Simulation summary

PtSeTe [P3m1], neutral Se-on-Te antisite, 27-atom cell, from the pure elements; PBE+D3(BJ); formation enthalpy 0.10 eV
Si3C2Ge [C2], neutral C vacancy (site 2 of 3), 36-atom cell, from the pure elements; PBE; formation enthalpy -1.46 eV
Na6AsPSe8 [P-4], neutral Na vacancy (site 1 of 4), 32-atom cell, from the pure elements; LDA (remark: doubtful: it includes the strain energy of another functional's geometry); formation enthalpy 2.65 eV
monoclinic indium aluminum arsenide (In2Al3As5) [Cm], neutral point defect V_As (site 4 of 5), 30-atom cell, from the pure elements; LAK (remark: doubtful: it includes the strain energy of another functional's geometry); formation enthalpy 2.07 eV
cubic silver selenide (AgSe) [F-43m], neutral point defect Ag_Se, 32-atom cell, Se-rich; PBE; formation enthalpy 0.40 eV
hexagonal tantalum titanium boride (TaTiB4) [P6/mmm], neutral point defect V_Ti, 24-atom cell, from the pure elements; r²SCAN (remark: doubtful: it includes the strain energy of another functional's geometry); formation enthalpy 3.47 eV
rhombohedral Mg2GeSiO6 [R3], neutral point defect V_Ge, 40-atom cell, from the pure elements; MACE-MPA-0+D3(BJ) (machine-learned potential); formation enthalpy 11.23 eV
monoclinic yttrium scandium indium nitride (YSc2InN4) [P2/m], neutral point defect Y_In, 32-atom cell, from the pure elements; PBE; formation enthalpy -4.03 eV
monoclinic intermetallic PdCu4Al4Sn [Cm], neutral point defect Sn_i, 30-atom cell, from the pure elements; PBEsol; formation enthalpy 2.76 eV
1T-platinum(IV) selenide, neutral point defect H_i, 27-atom cell, Pt-rich; SevenNet-0 (machine-learned potential) (remark: doubtful: it includes the strain energy of another functional's geometry); formation enthalpy 1.00 eV
zirconium pentatelluride (ZrTe5), neutral point defect V_Zr in a sheet, 36-atom cell, Zr-rich; PBEsol (remark: doubtful: it includes the strain energy of another functional's geometry); formation enthalpy 4.72 eV
trigonal In3Al3PAs5 [P3m1], neutral point defect As_In (site 3 of 3), 36-atom cell, from the pure elements; PBE; formation enthalpy 1.34 eV
triclinic Sn2Ge5Si5 [P1], neutral point defect Si_Sn (site 2 of 2), 36-atom cell, from the pure elements; PET-OMAD-S (machine-learned potential); formation enthalpy -0.33 eV
tetragonal SnSiO4 [P-421m], neutral point defect V_O (next to 2 Si and 1 Sn), 24-atom cell, from the pure elements; PBE; formation enthalpy 3.83 eV
tetragonal SnSi4C5 [I-4m2], neutral point defect V_Sn, 50-atom cell, from the pure elements; MACE-MPA-0 (machine-learned potential); formation enthalpy 2.36 eV
tetragonal gallium aluminum phosphide (Ga3AlP4) [P-4m2], neutral point defect V_Al, 32-atom cell, from the pure elements; PBE; formation enthalpy 4.63 eV